Calculated properties

| crystal | symmetry | case | theory | remark | result |
|---|---|---|---|---|---|
| Mo$_{2}$IrO$_{6}$ | #164 | at 5 GPa | PBEsol | not the ground state | mean density of states in a window of roughly ±0.2 eV centred on E$_{F}$ 0.350 states/eV per atom; electron spin polarization in an energy window around E$_{F}$ -48.40 %; largest local magnetic moment (spin contribution) 1.266 μB |
| Nb3Au | Pm-3n | - | PBEsol | - | mean density of states in a window of roughly ±0.2 eV centred on E$_{F}$ 1.434 states/eV per atom |
| TiTaPt$_{2}$AlCu$_{3}$ | #25 | -3% biaxial strain in the (001) plane | r2SCAN | - | mean density of states in a window of roughly ±0.2 eV centred on E$_{F}$ 0.593 states/eV per atom; E$_{strain}$ 12.72 meV atom⁻¹; mean in-plane stress (negative in compression) -4.880 GPa |
| Mg2Ti4CN | P-3m1 | - | r2SCAN | - | mean density of states in a window of roughly ±0.2 eV centred on E$_{F}$ 0.598 states/eV per atom |
| Pt$_{7}$Cu | #225 | +1% biaxial strain in the (001) plane | HSE06 | - | mean density of states in a window of roughly ±0.2 eV centred on E$_{F}$ 0.673 states/eV per atom |
| In$_{5}$CN$_{4}$ | #87 | +0.75% biaxial strain in the (110) plane | GAM | - | mean density of states in a window of roughly ±0.2 eV centred on E$_{F}$ 0.515 states/eV per atom |
| BaCo$_{2}$Si | #59 | - | optPBE-vdW | - | mean density of states in a window of roughly ±0.2 eV centred on E$_{F}$ 1.222 states/eV per atom; electron spin polarization in an energy window around E$_{F}$ -68.92 %; largest local magnetic moment (spin contribution) 0.935 μB |
| CaLaZn | #107 | - | r2SCAN | - | mean density of states in a window of roughly ±0.2 eV centred on E$_{F}$ 0.854 states/eV per atom; Fermi-surface average of v$_{F}$ 2.843 10⁵ m/s |
| Mg$_{2}$NiAl | #194 | +1.5% uniaxial strain along [1-100] | LDA | - | mean density of states in a window of roughly ±0.2 eV centred on E$_{F}$ 0.353 states/eV per atom |
| CaLaAuGa | #216 | - | optB86b-vdW | - | mean density of states in a window of roughly ±0.2 eV centred on E$_{F}$ 0.652 states/eV per atom; Fermi-surface average of v$_{F}$ 4.686 10⁵ m/s |
| BaNiO3 | Pm-3m | - | HSE12s | - | mean density of states in a window of roughly ±0.2 eV centred on E$_{F}$ 0.133 states/eV per atom; largest local magnetic moment (spin contribution) 1.475 μB |
| Pb$_{2}$HgSnTeSe$_{3}$ | #6 | at 3 GPa | r2SCAN | - | mean density of states in a window of roughly ±0.2 eV centred on E$_{F}$ 0.141 states/eV per atom |
| Ti3S4Te2 | P3m1 | - | optB88-vdW | - | mean density of states in a window of roughly ±0.2 eV centred on E$_{F}$ 0.395 states/eV per atom |
| SnNbMoS6 | P3m1 | - | HSE06 | - | mean density of states in a window of roughly ±0.2 eV centred on E$_{F}$ 0.244 states/eV per atom |
| ZrW2NbC4 | C2/m | - | LAK | - | mean density of states in a window of roughly ±0.2 eV centred on E$_{F}$ 0.237 states/eV per atom |
| Co$_{3}$Si | #194 | -1.5% uniaxial strain along [1-100] | r2SCAN | - | mean density of states in a window of roughly ±0.2 eV centred on E$_{F}$ 0.900 states/eV per atom; E$_{strain}$ 2.889 meV atom⁻¹; uniaxial stress (+ tensile, − compressive) -6.123 GPa |
| Cu2GeS3 | Imm2 | +1.5% biaxial strain in the (001) plane, other dimensions held | vdW-DF3-opt1 | - | mean density of states in a window of roughly ±0.2 eV centred on E$_{F}$ 0.114 states/eV per atom |
| PdAgBr$_{6}$ | #12 | +1.5% biaxial strain in the (001) plane | TASK | - | mean density of states in a window of roughly ±0.2 eV centred on E$_{F}$ 0.353 states/eV per atom |
| PbZn4Te5 | R-3m | at 4 GPa | vdW-DF3-opt1 | - | mean density of states in a window of roughly ±0.2 eV centred on E$_{F}$ 0.307 states/eV per atom |
| VFeIrNi | #47 | -1% biaxial strain in the (001) plane | HLE17 | doubtful | mean density of states in a window of roughly ±0.2 eV centred on E$_{F}$ 0.658 states/eV per atom; Fermi-surface average of v$_{F}$ 3.986 10⁵ m/s; electron spin polarization in an energy window around E$_{F}$ -51.86 %; largest local magnetic moment (spin contribution) 2.816 μB |
| CoPtAuAgSn$_{4}$ | #8 | - | HISS | - | mean density of states in a window of roughly ±0.2 eV centred on E$_{F}$ 0.340 states/eV per atom |
| V5Te4 | I4/m | - | optB88-vdW | - | mean density of states in a window of roughly ±0.2 eV centred on E$_{F}$ 0.657 states/eV per atom; electron spin polarization in an energy window around E$_{F}$ -10.14 %; largest local magnetic moment (spin contribution) 0.161 μB |
| Au$_{5}$Ag$_{4}$Sb | #156 | - | PBEsol | - | mean density of states in a window of roughly ±0.2 eV centred on E$_{F}$ 0.271 states/eV per atom |
| Mg$_{4}$Ag$_{3}$Ge | #166 | - | HSE06 | - | mean density of states in a window of roughly ±0.2 eV centred on E$_{F}$ 0.250 states/eV per atom |